Computed values

[learned potential, on a structure that it relaxed and DFT didn't] hexagonal MoTiN2 (P6_3/mmc, #194), (10-13) surface plane: E_ads(Cl) from an ML potential on its own relaxed geometry without DFT relaxation = -2.65 eV
[r²SCAN] cubic Pt21Ni3Tm8 (Fm-3m, #225): ΔEf = -1.07 eV per atom
[r²SCAN] tetragonal W4LaB4 (P4_2/n, #86): theoretical density = 12.17 g cm⁻³, energy above the convex hull of competing phases = 124 meV atom⁻¹, atomisation energy per atom = 6.96 eV per atom, DOS at EF = 0.51 per eV per atom
[r²SCAN] Pr2SnS5 (Pbam): K0 = 74 GPa
[r²SCAN] tetragonal MgLaKTeO6 (I-4, #82): theoretical density = 5.69 g cm⁻³, atomisation energy per atom = 4.98 eV per atom
[r2SCAN+rVV10] wurtzite-stannite SnHgAg2S4, (120) surface plane (remark: perhaps lowered by a distortion): surface formation energy = 0.32 J m⁻²
[r²SCAN] orthorhombic Al4GaRu4Ge (Amm2, #38): atomic volume = 13.6 Å3/atom
[r2SCAN, harmonic] tetragonal SnBe7Cu16SrSi7Te32 (P-42m, #111): r2SCAN-calculated lowest optical vibrational frequency at Γ (minus sign for imaginary modes) = -11 cm⁻¹, max. phonon frequency at q = 0 (r2SCAN, without NAC) = 479 cm⁻¹, lowest r2SCAN vibrational frequency among modes that double the unit cell (negative for an imaginary mode) = -9 cm⁻¹, most negative vibrational frequency with the r2SCAN meta-GGA (0 if all frequencies are real) = -11 cm⁻¹, max. phonon freq. (r2SCAN) = 480 cm⁻¹
[r²SCAN] orthorhombic Ga2NiYLa (Cmcm, #63): magnetic moment per atom = 0.00 μB per atom
[r²SCAN] hexagonal ReLuC2 (P6_3/mmc, #194), (10-13) surface plane: surface formation energy = 2.12 J m⁻²
[r2SCAN+U] Ca8Ti7H4O20 (P1): K0 = 127 GPa
[HSE] rhombohedral Y3CaNa3O7 (R3, #146): magnetic moment per atom = 0.00 μB per atom
[r2SCAN+rVV10] triclinic In2RbTe4 (P-1, #2): K0 = 13 GPa
[the study of doping limits (r2SCAN, against HSE06's band edges)] orthorhombic PtBa3O4 (Pmm2, #25): p-type doping limit relative to the valence band maximum = -0.59 eV, n-type pinning energy below the CBM = 0.32 eV
[r²SCAN] YScC (R3): atomic volume = 20.6 Å3/atom
[r2SCAN+rVV10] monoclinic WLiO3 (P2_1/c, #14): atomic volume = 10.4 Å3/atom